Computed values

compound; case; method; remark; shortest bond from adsorbate W to surface F [Å]; maximum change in W–Cl bond length upon adsorption [Å]
WCl₅ adsorbate on the (110) face of fluorinated rutile SnO₂, 4.7 terminal F/nm² and 4.7 bridging F/nm²; coverage 0.78 × 10¹⁴ cm⁻², molecular state; r2SCAN+rVV10; "a self-trapped state could be lower; the gap nearly closes, so it's sensitive to the cell and method"; 2.06; -0.045